DFT results

ωB97M-V//ωB97X-D3(BJ) gives the process LuOF(g) + e⁻ → LuO(g) + F⁺(g) + 2e⁻ (remark: not checked against measurements) a thermochemical threshold energy at 0 K of 23.22 eV.
transition-state theory on optB88-vdW//r²SCAN+rVV10 predicts that H2 adsorbed on model SiOCH (amorphous SiO$_{2}$, methylated, Si-CH$_{3}$: 2.8/nm², OH: 1.4/nm²) after the step MoO$_{2}$Br$_{2}$ + O-H* → O-MoO$_{2}$Br* + HBr (in-plane cell area 1.45 nm², pressure of the gas 10 Pa) (remark: not checked against measurements; one patch of a glass that a learned potential made; the slab may have a lower form) has a log10 of the equilibrium fractional coverage by the intact molecule, ignoring reactions (250 °C) of -7.1.
RPBE on rescaled r²SCAN geometries predicts that a free-standing 1.18 nm thick (001) film of NbAs (I41md) (8 atomic layers, unlike faces with the top one Nb-terminated, with 8.3 H atoms/nm² adsorbed in an ordered layer on the top face) (remark: functionals differ widely on its moments) has a density of states at the Fermi level (per atom of the conductor) of 0.639 states/(eV atom).
LC-ωPBE-D3(BJ)/SMD//B3LYP-D4 predicts that the aqueous cleavage of the Si-O bond of SiF3-OAs(OH)2 (a cluster model of arsenic-doped oxide) by water (pure water, 3 explicit water molecules added, via the associative pathway) (remark: this method missed its lab check; the change with temperature is unreliable) has a log10 of the Eyring rate per bond in s⁻¹ (80 °C, in pure water) of 7.3 and a log10 of the Eyring rate per bond in s⁻¹ (160 °C, in pure water) of 6.8.
harmonic transition-state theory on RPBE//rev-vdW-DF2 gives the reaction MoOCl$_{4}$* + Si* → MoOCl$_{3}$* + SiCl* on Si-terminated Mo$_{5}$Si$_{3}$(110) (remark: a bond is so stretched that an adsorbate may be little more than its pieces) a log10 of the backward rate constant in s⁻¹ (300 °C, per site at unit coverages) of -4.7.
r²SCAN predicts that an O atom (bonded to 3 In and 1 Zn; 3.19 Å from the defect) at interstitial H (charge +1; as a hydroxyl; nearest metals Ga at 2.5 Å, In at 2.5 Å, In at 2.6 Å, Ga at 2.7 Å and In at 2.8 Å) in amorphous In-Ga-Zn oxide (In:Ga:Zn = 4:2:3) (remark: not checked against measurements; a learned potential made the glass; without the cell's charged background, about 0.2 eV higher per unit of positive charge; with the core hole its sign may differ) has an initial-state O 1s binding-energy shift (relative to its element's mean in the defect-free film) of 0.12 eV and an initial-state O 1s binding-energy shift (relative to the same atom without the defect) of 0.30 eV.
r²SCAN gives an O$_{2}$ molecule at an interstitial site in amorphous InGaZnO with an In:Ga:Zn ratio of 1:3:2 (total charge 0, triplet O$_{2}$ configuration, both O atoms without bonds to metal atoms) (remark: a learned potential made the glass) a O-O bond length of 1.204 Å, a highest harmonic wavenumber of the defect's atoms, with the host held of 1592 cm-1 and a mean Bader charge of that O of -0.04 e.
r²SCAN ΔSCF on HSE06 geometries gives a Zr atom (bonded to 7 O at 1.97 to 2.67 Å; 2.6 Å from the defect's centre; 1.2 Å into the orthorhombic Hf0.5Zr0.5O2 from the interface) at interstitial H (charge +1; 0.4 Å into the orthorhombic Hf0.5Zr0.5O2 from the interface) in a stack of orthorhombic Hf$_{0.5}$Zr$_{0.5}$O$_{2}$(100)/amorphous SiO$_{2}$ stack (remark: atoms' shifts narrowly missed their lab check; one small model of the interface; the alloy is an ordered stand-in) a core-level Zr 3d binding-energy shift (relative to the mean line inside the orthorhombic Hf0.5Zr0.5O2 without the defect) of 0.60 eV.
ωB97M-V//ωB97X-D3(BJ) gives gaseous SiH2(NC4H8) (name: dihydrido(pyrrolidino)silicon) (remark: not checked against measurements) an adiabatic electron affinity of 1.20 eV.
r²SCAN + Landauer transport gives O interstitial at the asymmetric 22° (10 $\bar{9}$ $\bar{1}$ 7)/(5 $\bar{1}$1 6 7) grain boundary in hcp Ru (site ranked 100 of 136 by stability with a machine-learned interatomic potential (1 = most stable), 0.84 solute atoms/nm²) (remark: this method missed its lab check on pure metals' clean boundaries) a specific resistance added to the clean boundary's of 0.040 fΩ m², a specific resistance of 0.702 fΩ m², a mean electron reflection probability (incident from the (10 -9 -1 7) grain) of 52.2 %, a mean electron reflection probability (incident from the (5 -11 6 7) grain) of 53.3 % and a Landauer conductance per area of 0.7510 ×10¹⁵ S/m².
r²SCAN + T-matrix and Boltzmann transport gives Ti on a lattice site (Ti$_{Ge}$) in diamond-cubic germanium (Fd$\bar{3}$m, cubic) (neutral point defects, number density 1·10²⁰ cm⁻³) (remark: this method missed its lab check) a mean phonon-defect scattering rate from the mass change alone (0.5 THz) of 0.0013 ns⁻¹, a mean phonon-defect scattering rate from the mass change alone (1 THz) of 0.022 ns⁻¹, a mean phonon-defect scattering rate from the mass change alone (1.5 THz) of 0.14 ns⁻¹, a mean phonon-defect scattering rate from the mass change alone (2 THz) of 1.0 ns⁻¹, a mean phonon-defect scattering rate from the mass change alone (3 THz) of 4.7 ns⁻¹ and a mean phonon-defect scattering rate from the mass change alone (4 THz) of 3.1 ns⁻¹.
r²SCAN on HSE06 geometries gives C substituting for O (C$_{O}$) in cubic magnesium monoxide (Fm$\bar{3}$m, cubic) (charge +1, spin 3/2, about Oh symmetry, nucleus: O with 6 Mg at 2.10 to 2.13 Å, 2.96 Å from the atom with the most spin, mean of 12 alike) (remark: in a test radical the isotropic part was over 25% off the all-electron value) an isotropic ¹⁷O hyperfine coupling a of -4.41 MHz and an axial ¹⁷O hyperfine coupling b (A∥ = a + 2b) of -2.77 MHz.
B3LYP-D4/C-PCM with 12 explicit outer waters gives aqueous [SnF(OH)(H2O)2] (seesaw, singlet) a mean bond length from Sn to F of 2.122 Å, a mean bond length from Sn to hydroxide of 2.118 Å, a mean bond length from Sn to water of 2.535 Å, a number of hydrogen bonds donated to the outer waters of 5 and a number of hydrogen bonds accepted from the outer waters of 5.
r²SCAN+rVV10 gives Ge-doped tetragonal Hf$_{0.5}$Zr$_{0.5}$O$_{2}$ (P42/nmc) with 6.25% of the cation sites substituted (film constrained in plane to the (001) net of the polar phase, biaxially strained by +2%, own lowest-energy orientation, alloy modeled by one Hf$_{15}$Zr$_{15}$Ge$_{2}$O$_{64}$ SQS) (remark: the tetragonal cell is distorted, and is tetragonal only on average) an effective coordination number of O of 3.0 and a mean bond length of O of 2.096 Å.
r²SCAN+rVV10 with PBEsol's Born charges and ε∞ gives perovskite-type BaTiO$_{3}$ in which calcium replaces 7 of the barium atoms in 8 formula units (one quasi-random cell, stress-free, space group Pm, pseudocubic axes a ≤ b ≤ c, single domain at 0 K and fixed strain) (remark: this method missed its lab check; seems to include a switch that may be irreversible; the cell is polar, so this may be a frozen ferroelectric's response) a permittivity between fields of ±1 MV/cm (along a) of 283, a polarization induced by 1 MV/cm (along a) of 24.97 μC/cm² and an energy density stored at 1 MV/cm (along a) of 10.73 J/cm³.
GGA-PBEsol predicts that the band of the bend of OH bonded to two Al (the 2nd highest in wavenumber of 3 such; 2 modes per cell) at the reacting site before the step O-H* + MoCl5 → O-MoCl4* + HCl on hydroxylated α-Al$_{2}$O$_{3}$(0001) (15.3 bridging OH/nm²) (cell covering 1.4 square nanometres) (remark: not checked against measurements; less sure, as it couples to atoms that were held) has an infrared intensity (per cell, field normal to the surface) of 1.6 km/mol.
HSE predicts that a Si_3≡Si• defect near the interface of the ZrO$_{2}$/SiO$_{2}$/Si(001) stack (at a depth of 0.7 Å in Si, measured from interface 4 between its lower (001) face and SiO$_{2}$) (remark: one site in one model; this method failed its lab check) has an effective correlation energy U (charge 0) of 0.85 eV.
ωB97X-D3(BJ) gives gaseous PH⁺ (doublet, cation of: phosphorus monohydride) a Hirshfeld charge on the P atom of 0.91 e, a Hirshfeld charge on the H atom of 0.10 e, a Hirshfeld spin population on the P atom of 0.97 and a Hirshfeld spin population on the H atom of 0.03.
HSE06 on r²SCAN geometries predicts that a Zn atom (bonded to 4 O; 2.64 Å from the defect) at interstitial H (charge -1; as H on metal; nearest metals Zn at 1.6 Å, Zn at 1.7 Å, Zn at 2.6 Å, Zn at 2.6 Å and Zn at 2.8 Å) in amorphous In-Zn oxide (In:Zn = 1:3) (remark: such values missed their lab check; a learned potential made the glass; usually not the lowest form at this charge; includes a lasting rearrangement of the glass) has a quadrupole coupling C_Q of ⁶⁷Zn of 16.4 MHz.
DD-PBE0 on HSE06 geometries predicts that Mn on Si's site in diamond cubic Si (Fd-3m) (charge -1, spin 2, about Cs symmetry, nucleus: Si with 3 Si at 2.33 Å and 1 Mn at 2.43 Å, 2.43 Å from the atom with the most spin) (remark: may be spin-contaminated; the isotropic part lacks core polarization) has an isotropic ²⁹Si hyperfine coupling a of 15.3 MHz and an axial ²⁹Si hyperfine coupling b (A∥ = a + 2b) of -0.94 MHz.
HSE predicts that Hf$_{0.25}$Zr$_{0.75}$O$_{2}$ with the monoclinic P21/c structure and 6.25% cationic substitution by Ge (zero external stress, random alloy modelled by one Zr$_{23}$Hf$_{7}$Ge$_{2}$O$_{64}$ SQS) (remark: not checked against measurements) has a computed band gap (counting any defect levels) of 5.32 eV.
scalar-relativistic r²SCAN predicts that a free pair of neutral palladium and cadmium atoms (lowest electronic state found, unrestricted calculation) has an expectation value of S² (0.8 Å apart) of 0.00, an expectation value of S² (0.9 Å apart) of 0.00, an expectation value of S² (1 Å apart) of 6.01, an expectation value of S² (1.1 Å apart) of 2.21, an expectation value of S² (1.2 Å apart) of 2.01 and an expectation value of S² (1.3 Å apart) of 0.00.
HSE predicts that w-GaN:Yb with Yb at 4.17% of cation sites (zero stress, single Ga$_{46}$Yb$_{2}$N$_{48}$ SQS, monodomain state) (remark: not checked against measurements) has a piezoelectric constant e33 of 0.87 C/m², a piezoelectric constant e31 of -0.44 C/m², a piezoelectric constant e15 of -0.30 C/m² and a piezoelectric constant e31,f of a clamped film of -0.68 C/m².
r²SCAN+rVV10 gives the reaction O-H* + AlMe3 → O-AlMe2* + CH4 (first ligand exchange) on amorphous Ta2O5 with 4.7 OH per nm² (1.27 nm² cell) (remark: one patch of a glass that a learned potential made) a length of the new Al-O bond in the product of 1.85 Å.
rev-vdW-DF2 gives the reaction SiCl3N(C(CH3)(NCH3))(CH3)* → Me-amd* + SiCl3* on Si-terminated IrSi(011) (axes b < a < c) (Me-amd: N,N'-dimethylacetamidinate) (remark: this method missed its lab check; only an estimate, as no saddle converged) an energy of the transition state relative to the gas-phase reactant of -0.74 eV.
rev-vdW-DF2 on r²SCAN+rVV10 geometries gives the reaction Hf-O + H2 → Hf-H + H-O of one molecule with one Hf-O bond in amorphous HfO2 (at one 1.91 Å bond picked for a low product, with the attacked Hf bonded to 6 O, and the leaving O to 2 Hf at an angle of 140° to the bond) (remark: not checked against measurements; a learned potential made the glass; other bonds change too; the search is unsure in glasses with a metal) an energy of the molecule beside the bond before it reacts (relative to the free gas and the empty glass) of 0.90 eV.
HSE predicts that w-AlN:Cr with Cr at 41.7% of cation sites (zero external stress, random alloy modelled by one Al$_{28}$Cr$_{20}$N$_{48}$ SQS) (remark: an electronic state is unsure) has a static permittivity perpendicular to c (at fixed strain) of 23.75 and a static permittivity along c (at fixed strain) of 14.57.
r²SCAN+rVV10 predicts that single Au adatom on a free-standing pristine GaSe monolayer (remark: this method missed its lab check) has a binding energy (at its deepest site, against the free atom, positive if bound) of 1.60 eV and an energy relative to bulk Au (at its deepest site) of 2.22 eV.
PBE0-D3(BJ)//ωB97X-D3(BJ) gives the gas-phase dissociative electron attachment e⁻ + SnMe3(OAc) → SnMe3 + OAc⁻ (remark: not checked against measurements) a thermochemical threshold energy at 0 K of 0.91 eV.
HSE gives monoclinic HfO$_{2}$ of space group P21/c doped with V at a 6.25% cation-site fraction and N at a 3.12% anion-site fraction (zero external stress, random alloy modelled by one Hf$_{30}$V$_{2}$O$_{62}$N$_{2}$ SQS) (remark: not checked against measurements) a mean optical permittivity of 4.41.
PBEsol on r²SCAN geometries gives Si migration by the vacancy mechanism in TiN (Fm-3m) (on Ti's site, paired with a vacancy of Ti, rich limits set by the pure elements or spontaneous vacancies, ignoring other compounds) (remark: the same calculation in r2SCAN missed its lab check; diffusion in real samples may be far faster) an activation energy of diffusion with equilibrium vacancies (Ti-rich) of 6.04 eV and an activation energy of diffusion with equilibrium vacancies (N-rich) of 3.50 eV.
LAK on r²SCAN+rVV10 geometries predicts that 2H-MoS$_{2}$:P (P63/mmc, [P] = 7.7×10²⁰ cm⁻³, 2.08% of S sites) (neutral dopants periodically arranged in the layered bulk, cell fixed to the undoped r2SCAN+rVV10 one, spin-orbit interaction omitted) (remark: not checked against measurements) has a dopant scattering potential for holes (rms matrix element times cell volume, between states 0.66 Å⁻¹ apart and 0.62 eV from the band edge) of 99 eV Å³.